{"formula": "beta-Ga2O3", "sg": "C2/m", "case": "Be_Ga–Zr_Ga complex, ground-state configuration in each charge state", "xc": "DFT (r2SCAN)", "remark": "its two charges lie on unlike sites or axes; one charge would lose its carrier to a band; not checked against measurements", "transition level ε(+/0) measured from the VBM [eV]": -0.14, "∂(ε(+1/0) − E_VBM)/∂P [meV/GPa]": -13, "pressure coefficient of EC − ε(+1/0) [meV/GPa]": 58}
{"formula": "YAG (Y3Al5O12)", "sg": "Ia-3d", "case": "interstitial Ag", "xc": "r²SCAN with HSE06 band edges", "remark": "a lower state may be missing; less sure for a partly filled d or f shell; an unsure finite-size correction; the host's gap may be too narrow", "transition level ε(3+/2+) measured from the VBM [eV]": 1.06, "transition level ε(3+/2+) measured down from the CBM [eV]": 5.19}
{"formula": "rutile TiO2", "case": "Co_Ti defect", "xc": "hybrid DFT (HSE06)", "remark": "not converged with the cell's size; less sure for a partly filled d or f shell; the host's gap is unsure; this method missed its lab check", "transition level ε(2−/3−) measured from the VBM [eV]": 2.95, "transition level ε(2−/3−) measured down from the CBM [eV]": 0.47}
{"formula": "wurtzite GaN", "sg": "P6_3mc", "case": "P_N–Sc_Ga complex, net spin moment: 1 μB for charge +1, 0 μB for charge 0", "xc": "HISS", "remark": "the pair isn't bound at some charges; this method missed its lab check", "transition level ε(+/0) measured from the VBM [eV]": 0.55, "transition level ε(+/0) measured down from the CBM [eV]": 3.51}
{"formula": "Si2CN4", "sg": "Aea2", "case": "Nb_C defect", "xc": "G0W0@r²SCAN + r²SCAN relaxation energies", "remark": "less sure for a partly filled d or f shell; an unsure finite-size correction; the carriers may be the host's own; a charge may not be stable; the host's gap may be too narrow; not converged with the cell's size; not checked against measurements", "transition level ε(2−/3−) measured from the VBM [eV]": 5.13}
{"formula": "interstitial Co in amorphous As2Se3", "case": "cell average, taking the minimum-energy configuration from each cell", "xc": "DFT (r2SCAN)", "remark": "not checked against measurements; a learned potential made the glass; the guest binds to a flaw of the glass in some cells", "transition level ε(2+/+) measured from the VBM [eV]": 0.14, "transition level ε(+/0) measured from the VBM [eV]": 0.37, "transition level ε(0/−) measured from the VBM [eV]": 0.82}
{"formula": "orthorhombic Ta3N5", "case": "Se_N defect, 8f Wyckoff site, 3 Ta neighbours, mean distance 2.01 Å", "xc": "DD-RSH-CAM", "remark": "an unsure finite-size correction; this method missed its lab check", "transition level ε(5+/3+) measured from the VBM [eV]": 0.77, "transition level ε(5+/3+) measured down from the CBM [eV]": 1.54}
{"formula": "ordered Ga0.75Al0.25P", "sg": "P-43m", "case": "Si_i defect, chemically ordered alloy", "xc": "r²SCAN with HSE06 band edges", "remark": "a lower state may be missing; the guest may have taken a host atom's site", "transition level ε(2+/0) measured from the VBM [eV]": 1.10, "transition level ε(2+/0) measured down from the CBM [eV]": 1.19, "transition level ε(0/2−) measured from the VBM [eV]": 1.98, "transition level ε(0/2−) measured down from the CBM [eV]": 0.31}
{"formula": "sellaite (MgF2)", "case": "Ag_i defect", "xc": "G0W0@r²SCAN + r²SCAN relaxation energies", "remark": "a lower state may be missing; less sure for a partly filled d or f shell; the host's gap may be too narrow; the guest may have taken a host atom's site; not converged with the cell's size; not checked against measurements", "transition level ε(+/−) measured from the VBM [eV]": 9.29}
{"formula": "ordered Ga0.5Al0.5Sb", "sg": "P-4m2", "case": "As_Ga defect, chemically ordered alloy", "xc": "r²SCAN+rVV10 with HSE06 band edges", "remark": "a charge may not be stable; spin-orbit coupling matters here, and is left out", "transition level ε(2+/+) measured from the VBM [eV]": 0.13, "transition level ε(2+/+) measured down from the CBM [eV]": 0.96}
{"formula": "Si2N2O", "sg": "Cmc2_1", "case": "N_O defect, spin-polarized, total moment 2 μB at charge state +1 and 1 μB at charge state 0, not the lowest-energy structure but a metastable one at charge state 0", "xc": "HISS", "remark": "this method missed its lab check", "transition level ε(+/0) measured from the VBM [eV]": 0.72, "transition level ε(+/0) measured down from the CBM [eV]": 6.71}
{"formula": "ScAl7N8", "sg": "Cm", "case": "Ir on Sc's site, an ordered alloy", "xc": "G0W0@r²SCAN + r²SCAN relaxation energies", "remark": "spin-orbit coupling matters here, and is left out; less sure for a partly filled d or f shell; the host's gap may be too narrow; not converged with the cell's size; not checked against measurements", "transition level ε(2+/+) measured from the VBM [eV]": 2.06}
{"formula": "adsorbed N atom (N_ad) on free-standing monolayer 1T-SnSe2", "xc": "hybrid DFT (HSE06)", "remark": "the defect holds the carrier little better than the perfect sheet does; the same atoms are lower as another defect; such values missed their lab check", "transition level ε(2+/+) measured from the VBM [eV]": -0.05, "transition level ε(2+/+) measured down from the CBM [eV]": 1.57, "ε(+2/+1) − E_vac [eV]": -6.63}
{"formula": "w-AlN", "case": "Os_Al defect, net spin moment: 1 μB for charge 0, 2 μB for charge -1", "xc": "DD-r²SCAN", "transition level ε(0/−) measured from the VBM [eV]": 4.32, "transition level ε(0/−) measured down from the CBM [eV]": 2.33}
{"formula": "macedonite (TiPbO3)", "case": "vanadium replacing lead", "xc": "DD-RSH-CAM", "remark": "less sure for a partly filled d or f shell; this method missed its lab check", "transition level ε(3+/+) measured from the VBM [eV]": 0.92, "transition level ε(3+/+) measured down from the CBM [eV]": 2.94, "transition level ε(+/0) measured from the VBM [eV]": 2.65, "transition level ε(+/0) measured down from the CBM [eV]": 1.21, "transition level ε(0/−) measured from the VBM [eV]": 2.99, "transition level ε(0/−) measured down from the CBM [eV]": 0.87}
{"formula": "rhombohedral AlLaO3", "case": "Si_O defect", "xc": "hybrid DFT (HSE06)", "remark": "r2SCAN misplaces the host's 4f levels; an unsure finite-size correction; the host's gap may be too narrow", "transition level ε(6+/4+) measured from the VBM [eV]": 2.64, "transition level ε(6+/4+) measured down from the CBM [eV]": 2.84}
{"formula": "GaAl3P4", "sg": "P-43m", "case": "Ba on Ga's site, an ordered alloy", "xc": "DD-RSH-CAM", "remark": "this method missed its lab check", "transition level ε(+/0) measured from the VBM [eV]": 0.56, "transition level ε(+/0) measured down from the CBM [eV]": 1.90, "transition level ε(0/−) measured from the VBM [eV]": 1.09, "transition level ε(0/−) measured down from the CBM [eV]": 1.37}
{"formula": "Al7BN8", "sg": "Cm", "case": "Ru_i defect, chemically ordered alloy", "xc": "DD-RSH-CAM", "remark": "a lower state may be missing; less sure for a partly filled d or f shell; this method missed its lab check", "transition level ε(0/−) measured from the VBM [eV]": 4.06, "transition level ε(0/−) measured down from the CBM [eV]": 1.83}
{"formula": "α-quartz SiO2", "sg": "P3_221", "case": "C_Si–V_O complex, spin-polarized, total moment 0 μB at charge state 0 and 1 μB at charge state -1, not the lowest-energy structure but a metastable one at charge state -1", "xc": "DFT (r2SCAN)", "remark": "this method missed its lab check", "transition level ε(0/−) measured from the VBM [eV]": 6.27, "transition level ε(0/−) measured down from the CBM [eV]": 0.34}
{"formula": "cubic Dy2O3", "case": "Au on Dy's site, on the 24d site with 6 O neighbours at a mean 2.28 Å", "xc": "r²SCAN with HSE06 band edges + a polaron self-interaction correction", "remark": "spin-orbit coupling matters here, and is left out; less sure for a partly filled d or f shell; may be too deep; a charge may not be stable; the host's gap may be too narrow", "transition level ε(+/0) measured from the VBM [eV]": 1.38, "transition level ε(+/0) measured down from the CBM [eV]": 4.07}
{"formula": "4H-SiC", "sg": "P6_3mc", "case": "Al_Si–C_Si complex, ground-state configuration in each charge state", "xc": "DFT (r2SCAN)", "remark": "not checked against measurements", "transition level ε(0/−) measured from the VBM [eV]": 0.25, "∂(ε(0/-1) − E_VBM)/∂P [meV/GPa]": 1, "pressure coefficient of EC − ε(0/-1) [meV/GPa]": 1}
{"formula": "tetragonal TiSrO3", "sg": "I4/mcm", "case": "Mo_Ti defect, net spin moment: 2 μB for charge 0, 3 μB for charge -1", "xc": "HISS", "remark": "depends on the cell's size; may include a distortion of the host itself; this method missed its lab check", "transition level ε(0/−) measured from the VBM [eV]": 3.40, "transition level ε(0/−) measured down from the CBM [eV]": 0.65}
{"formula": "zinc-blende AlAs", "sg": "F-43m", "case": "V_Al defect, net spin moment: 2 μB for charge -1, 1 μB for charge -2", "xc": "DFT (r2SCAN)", "remark": "the spin is unsure; this method missed its lab check", "transition level ε(−/2−) measured from the VBM [eV]": 0.87, "transition level ε(−/2−) measured down from the CBM [eV]": 0.94}
{"formula": "ordered In0.25Al0.75P", "sg": "P-43m", "case": "Se_P defect, chemically ordered alloy", "xc": "HSE06 + a hydrogenic model with r²SCAN's band mass", "remark": "the host's gap may be too narrow; this method missed its lab check", "transition level ε(+/0) measured from the VBM [eV]": 2.32, "transition level ε(+/0) measured down from the CBM [eV]": 0.08}
{"formula": "ordered Hf0.5Zr0.5O2", "sg": "Pc", "case": "Y_Zr–Y_Zr complex, ordered phase of the alloy, minimum-energy defect configuration at each q", "xc": "DD-r²SCAN", "remark": "the pair may not be bound; its two charges lie on unlike sites or axes; not checked against measurements", "transition level ε(0/2−) measured from the VBM [eV]": 1.29, "∂(ε(0/-2) − E_VBM)/∂P [meV/GPa]": -8, "pressure coefficient of EC − ε(0/-2) [meV/GPa]": 22}
{"formula": "ordered AlSb0.125As0.875", "sg": "F-43m", "case": "Cl_Sb defect, chemically ordered alloy", "xc": "G0W0@r²SCAN + r²SCAN relaxation energies", "remark": "a charge may not be stable; not converged with the cell's size; not checked against measurements", "transition level ε(2+/+) measured from the VBM [eV]": 1.39, "transition level ε(+/0) measured from the VBM [eV]": 1.46}
{"formula": "corundum (Al2O3)", "case": "C_Al–Ge_Al complex, ground-state configuration in each charge state", "xc": "DD-r²SCAN", "remark": "not checked against measurements", "transition level ε(+/0) measured from the VBM [eV]": 6.05, "∂(ε(+1/0) − E_VBM)/∂P [meV/GPa]": 6, "pressure coefficient of EC − ε(+1/0) [meV/GPa]": 44}
{"formula": "C", "sg": "Fd-3m", "case": "O_C–S_C complex, ground-state configuration in each charge state", "xc": "DFT (r2SCAN)", "transition level ε(2+/+) measured from the VBM [eV]": 0.65, "∂(ε(+2/+1) − E_VBM)/∂P [meV/GPa]": 7, "pressure coefficient of EC − ε(+2/+1) [meV/GPa]": -2}
{"formula": "monoclinic HfO2", "sg": "P2_1/c", "case": "Si_Hf–W_Hf complex, spin-polarized, total moment 1 μB at charge state -1 and 2 μB at charge state -2, not the lowest-energy structure but a metastable one at charge state -2", "xc": "DFT (r2SCAN)", "remark": "may be a broken-symmetry spin state; this method missed its lab check", "transition level ε(−/2−) measured from the VBM [eV]": 4.35, "transition level ε(−/2−) measured down from the CBM [eV]": 0.23}
{"formula": "periclase (MgO)", "case": "N_O defect, net spin moment: 1 μB for charge +2, 2 μB for charge +1", "xc": "DFT (r2SCAN)", "remark": "one charge is never the lowest (negative U); one charge would lose its carrier to a band; this method missed its lab check", "transition level ε(2+/+) measured from the VBM [eV]": -1.02, "transition level ε(2+/+) measured down from the CBM [eV]": 6.71}
{"formula": "m-ZrO2", "case": "C_O–La_Zr complex, ground-state configuration in each charge state", "xc": "hybrid DFT (HSE06)", "remark": "not checked against measurements", "transition level ε(0/−) measured from the VBM [eV]": 3.28, "∂(ε(0/-1) − E_VBM)/∂P [meV/GPa]": -13, "pressure coefficient of EC − ε(0/-1) [meV/GPa]": 9}
{"formula": "ordered In0.5Al0.5P", "sg": "P-4m2", "case": "Ti_Al defect", "xc": "r²SCAN with HSE06 band edges", "remark": "less sure for a partly filled d or f shell; this method missed its lab check", "transition level ε(+/0) measured from the VBM [eV]": 0.99, "transition level ε(+/0) measured down from the CBM [eV]": 1.27, "transition level ε(0/−) measured from the VBM [eV]": 1.74, "transition level ε(0/−) measured down from the CBM [eV]": 0.52}